DFT results

Task: estimate the r²SCAN+rVV10 result for the etch step (*NH)2(*O)Si(OH) + HF(g) → (*NH)(*O)SiF(OH) + *NH2 (HF breaking the Si-N back bond, with a neighbouring group of the surface as the proton's relay) on a-Si2N2O with coverages of 1.7 nm⁻² for NH2, 3.4 nm⁻² for OH and 3.4 nm⁻² for NH (1.18 nm² slab cell, reaction at the Si with starting bonds of 1.62 and 1.66 Å to O and 1.70 and 1.73 Å to N, of which the 1.70 Å one is cleaved) (remark: this method missed its lab check on barriers; a higher saddle may lie on the way; its edge-sharing tetrahedra may be unusually reactive; one patch of a glass that a learned potential made; one site of one small amorphous model; the surface is metastable, as it has a lower form).
Answer: E_act (adsorbed reactants → TS) 1.47 eV, E_TS (relative to separated reactants) 0.59 eV, activation barrier in the backward direction from an intermediate 0.69 eV and overall energy barrier (largest rise from any state to a later one) 1.47 eV

Q: What does RPBE//r²SCAN+rVV10 give for the etch step (*Cl)(*O)2ZnCl → the surface without it + ZnCl2(g) (ZnCl2 leaving; once the site has reacted with 2 HCl) on bare amorphous InGaZnO4 (1.16 nm² cell) (remark: not checked against measurements; one patch of a glass that a learned potential made; the products lie above the transition state; the saddle covers only part of the step)?
A: The activation energy barrier is 0.15 eV.

Task: estimate the HSE06-D3(BJ)//r²SCAN+rVV10 result for the reaction NH3(g) + H* → NH2* + H2(g) (exchange with a surface group; the molecule's H atom bonds to the surface group's H atom, and the rest of the molecule stays on the surface) at a surface Al atom on otherwise uncovered (11-20) surface of AlN (1.07 nm² slab cell) (remark: not checked against measurements; a higher saddle may lie on the way; the barrier may be largely the molecule's release from another site).
Answer: barrier height referenced to the adsorbed state 1.82 eV, TS energy vs. separated reactants -0.37 eV and reverse reaction barrier relative to the adsorbed product state 0.62 eV

Q: What does r²SCAN+rVV10 give for the etch step *Hf + *OH + HF(g) + HF(g) → *Hf-F + HF(g) + H2O(g) (HF turning OH into H2O, with a second HF as the proton's relay) on aminated monoclinic HfO2(001), with 3.8 bridging NH2 and 3.8 bridging OH per nm² (1.06 nm² cell) (remark: not checked against measurements; no saddle was found; the surface is metastable, as it has a lower form)?
A: The activation energy referenced to the starting configuration of the path is 0.00 eV.

Task: estimate the HSE06-D3(BJ)//r²SCAN+rVV10 result for the reaction O-H* + SiH4 → O-SiH3* + H2 on a-Al2O3 slab with 7.2 surface OH per nm² (lateral cell area: 1.11 nm²) (remark: r2SCAN+rVV10 missed its lab check on barriers; a higher saddle may lie on the way; an unconfirmed saddle; includes a surface proton's move; one patch of a glass that a learned potential made; other bonds change too; the slab has a lower form).
Answer: surface reaction barrier starting from the adsorbed state 0.91 eV

Task: estimate the r²SCAN+rVV10 result for the reaction HfCl4 → HfCl3* + Cl* (dissociative adsorption) on (2×1)-O/Mo(110) with 1/2 ML of O at 3-fold sites (1.12 nm² slab cell) (remark: this method missed its lab check on barriers; a higher saddle may lie on the way; other bonds change too).
Answer: reaction barrier referenced to the starting point of the path 0.02 eV, TS energy vs. separated reactants -2.52 eV and E_a,rev 0.29 eV

Q: What does optB88-vdW//r²SCAN+rVV10 give for the reaction HfCp(OMe)3 → HfC8H12O3* + H* + H* (in which further bonds part too; HfCp(OMe)3 = (cyclopentadienyl)trimethoxohafnium) on bare W(110) (1.13 nm² cell) (remark: r2SCAN+rVV10 missed its lab check on barriers)?
A: The surface reaction barrier starting from the adsorbed state is 0.94 eV and the apparent activation energy relative to the separated reactants is -2.44 eV.

Q: What does r²SCAN+rVV10 give for the etch step (*CH2)(*O)2SiF + CH3F(g) → (*O)2SiF2 + *CH2(CH3) (CH3F breaking the Si-C back bond; CH2 in place of one of the site's O neighbours) on silanol-terminated alpha-cristobalite SiO2 (101) surface, 4.9 OH nm⁻², all single silanols (lateral cell area of 1.63 nm²) (remark: this method missed its lab check on barriers)?
A: The E(TS) − E(adsorbed state) is 3.20 eV and the E_TS relative to the separated reactants is 2.85 eV.

Q: What does HSE06-D3(BJ)//r²SCAN+rVV10 with a ωB97M-V cluster correction give for the reaction SiH3CH3(g) → SiH2CH3* + H* (dissociative adsorption) at the two atoms of one dimer (bare Si and bare Si) on otherwise Cl-covered Si(001)-2×1 (2.36 nm² cell) (remark: r2SCAN+rVV10 missed its lab check on barriers)?
A: The barrier height referenced to the adsorbed state is 0.42 eV, the TS energy vs. separated reactants is -0.43 eV and the E_a,rev is 2.12 eV.

Task: estimate the HSE06-D3(BJ)//r²SCAN+rVV10 result for the reaction BuPO3H2* → BuPO3H2 at a full inhibitor layer of butylphosphonic acid (bound by BuPO3H2 + OH* → PC4H10O3* + H2O; 3.4 per nm²) on a-TiO2 slab with 4.1 surface OH per nm² (lateral cell area: 1.46 nm²) (remark: r2SCAN+rVV10 missed its lab check on layers' densities and losses; from a constrained structure, not a true saddle; one patch of a glass that a learned potential made).
Answer: activation energy E_a 0.03 eV

Task: estimate the rev-vdW-DF2//r²SCAN+rVV10 result for the reaction SiH3* + H* → SiH2* + H2(g) (elimination from an adsorbed fragment; the group's H leaves with the other site's H) at two neighbouring top atoms (C-SiH3 and C-H) on 4H-SiC(000-1) passivated with hydrogen except at the sites involved (periodic cell with a 0.98 nm² cross section) (remark: not checked against measurements).
Answer: activation energy E_a 3.57 eV and reverse barrier height measured from the adsorbed product state 1.80 eV

Q: What does ωB97M-V//r²SCAN+rVV10 give for the reaction SiH4(g) + H* → SiH3* + H2(g) (exchange with a surface group; the molecule's Si atom gives one of its own H atoms to the leaving group, and takes the surface's) at a surface Si atom on fully strained Si0.75Ge0.25(001)-(2×1) on the Si lattice, H-covered, in-plane strain −1.0% (2.36 nm² slab cell) (remark: not checked against measurements; one random arrangement of the alloy)?
A: The barrier height referenced to the adsorbed state is 2.50 eV, the TS energy vs. separated reactants is 2.23 eV, the reverse reaction barrier relative to the adsorbed product state is 2.36 eV and the overall kinetic barrier for reaction and desorption (largest cumulative climb between any state and a later one) is 2.50 eV.

Task: estimate the rev-vdW-DF2//r²SCAN+rVV10 result for the etch step (*Ge)(*GeH)(*Si)SiH + HCl(g) → (*Ge)(*GeH)(*Si)SiCl + H2(g) (HCl replacing H) on Si0.5Ge0.5(100)-2×1 capped with one H per dimer atom (Si site, starting bonds (Å): H 1.49, Si 2.36, Ge 2.40, Ge 2.45, cell 1.22 nm²) (remark: r2SCAN+rVV10 missed its lab check on barriers; one random arrangement of the alloy).
Answer: E(TS) − E(adsorbed state) 1.13 eV, E_TS relative to the separated reactants 0.98 eV, activation energy of the reverse reaction, measured from the adsorbed products 1.88 eV and overall barrier height with desorption, max(E_j − E_i) for state j after state i 1.13 eV

Task: estimate the r²SCAN on r²SCAN+rVV10 geometries result for the reaction Si-C + H2O → Si-OH + H-C of one molecule with one Si-C bond in a-SiC:H with 42 at.% H (modeled as Si40C44H60) (reaction at the bond whose TS lies lowest of those examined) (remark: barely checked against measurements; the glass is a bond-switching model; probably about 0.2 eV too low, to judge by coupled cluster on molecules).
Answer: activation energy E_a from the lowest-energy pre-reaction state at the bond 0.99 eV

Q: What does RPBE//r²SCAN+rVV10 give for the reaction AlMe2(OiPr) → AlMe2* + OiPr* (AlMe2(OiPr) = isopropoxodimethylaluminium) on bare copper(111) (lateral cell area: 0.88 nm²) (remark: r2SCAN+rVV10 missed its lab check on barriers)?
A: The surface reaction barrier starting from the adsorbed state is 0.95 eV and the apparent activation energy relative to the separated reactants is 1.31 eV.

Q: What does r²SCAN+rVV10 give for the reaction B(CH3)3(g) → B(CH3)2* + CH3* (dissociative adsorption) at the two atoms of one dimer (bare Ge and bare Ge) on otherwise hydrogen-covered germanium (001)-(2×1) surface (2.56 nm² slab cell) (remark: this method missed its lab check on barriers)?
A: The barrier height referenced to the adsorbed state is 0.35 eV, the TS energy vs. separated reactants is -0.06 eV, the E_a,rev is 1.34 eV and the overall energy barrier (largest rise from any state to a later one) is 0.35 eV.